DFT results

Tl2PdCl3Br in Amm2, Pb substituting for Tl, 1 in 8 by r2SCAN+rVV10 -> substitutional energy 0.05 eV
Bi2Sb4Se3Te6 in P3m1, Pb substituting for Bi (next to 6 Te), 1 in 6 by DFT (LDA) (remark: doubtful: it includes the strain energy of another functional's geometry) -> substitutional energy 0.15 eV
YZr2Zn9 in #12, substitutional Na on the Zr site (NaZr), sublattice concentration 1/6 by DFT-PBEsol -> substitutional energy 1.41 eV
ZrTi3C2 in #164, substitutional N on the C site (NC) (next to 6 Ti), sublattice concentration 1/12 by DFT-PBEsol -> substitutional energy -2.21 eV
BaMgTe2O7 in #40, substitutional La on the Ba site (LaBa), sublattice concentration 1/4 by hybrid DFT (HSE06) (remark: doubtful: it includes the strain energy of another functional's geometry) -> substitutional energy -0.40 eV
InSb2Se3 in #164, substitutional As on the Sb site (AsSb) (3-fold site), sublattice concentration 1/12 by optPBE-vdW -> substitutional energy -0.08 eV
Be2ZnTe3 in #9, substitutional Cu on the Zn site (CuZn), sublattice concentration 1/6 by PET-OMat-S (machine-learned potential) -> substitutional energy 0.68 eV
Ta2NbWS8 in #156, substitutional Se on the S site (SeS) (site 4 of 8), sublattice concentration 1/32 by GAM (remark: doubtful: it includes the strain energy of another functional's geometry) -> substitutional energy 0.41 eV
La5SnTe4 in #87, substitutional Lu on the La site (LuLa) (next to 1 Sn and 5 Te), sublattice concentration 1/15 by DFT (r2SCAN) -> substitutional energy 1.09 eV
Mg4Zn3 in #191, substitutional Cd on the Mg site (CdMg) (14-fold site), sublattice concentration 1/24 by DFT (r2SCAN) -> substitutional energy 0.07 eV
copper selenophosphate (Cu3PSe4) in #31, substitutional Mn on the Cu site (MnCu) (site 2 of 2), sublattice concentration 1/12 by BLYP (remark: doubtful: it includes the strain energy of another functional's geometry) -> substitutional energy -0.50 eV
SrAcFeO4 in #107, substitutional Sn on the Fe site (SnFe), sublattice concentration 1/5 by DFT-PBEsol -> substitutional energy 0.16 eV
YbPdTl in #157, substitutional In on the Tl site (InTl), sublattice concentration 1/9 by DFT (LDA) (remark: doubtful: it includes the strain energy of another functional's geometry) -> substitutional energy -0.32 eV
MgAl2O4 spinel in Fd-3m, Ge substituting for Al, 1 in 16 by r2SCAN+rVV10 (remark: doubtful: it includes the strain energy of another functional's geometry) -> substitutional energy 6.56 eV
α-tin in #227, substitutional Te dopant (TeSn), sublattice concentration 1/32 by BEEF-vdW -> substitutional energy 0.58 eV
Nb6SnS8 in #147, substitutional I on the S site (IS) (6-fold site), sublattice concentration 1/16 by DFT (LDA) (remark: doubtful: it includes the strain energy of another functional's geometry) -> substitutional energy 3.54 eV
chalcopyrite cadmium germanium phosphide, substitutional Nb on the Ge site (NbGe), sublattice concentration 1/8 by DFT (r2SCAN) -> substitutional energy 0.05 eV
LiNbO3-type zinc metatitanate, substitutional Mg on the Zn site (MgZn), sublattice concentration 1/8 by hybrid DFT (HSE06) (remark: doubtful: it includes the strain energy of another functional's geometry) -> substitutional energy -2.84 eV
AuCuSn2 in #1, substitutional Ga on the Sn site (GaSn) (site 3 of 6), sublattice concentration 1/12 by hybrid DFT (HSE06) -> substitutional energy -0.11 eV
KScTl2I6 in #146, substitutional Br on the I site (BrI) (site 1 of 2), sublattice concentration 1/18 by SevenNet-l3i5 (machine-learned potential) -> substitutional energy -0.57 eV
InGa3TeSe3 in #156, substitutional I on the Se site (ISe) (site 2 of 3), sublattice concentration 1/12 by PBEsol+D3(BJ) (remark: doubtful: it includes the strain energy of another functional's geometry) -> substitutional energy 0.65 eV
Hg4S2SeTe in #25, substitutional Cl on the Se site (ClSe), sublattice concentration 1/4 by vdW-DF-cx (remark: doubtful: it includes the strain energy of another functional's geometry) -> substitutional energy -0.03 eV
Ba2AgO3 in #71, substitutional Sb on the Ag site (SbAg), sublattice concentration 1/5 by MACE-MPA-0 (machine-learned potential) -> substitutional energy -2.23 eV
In6Al2P5Sb3 in #6, substitutional Cd on the In site (CdIn) (site 5 of 6), sublattice concentration 1/12 by PET-OMat-S (machine-learned potential) -> substitutional energy 0.26 eV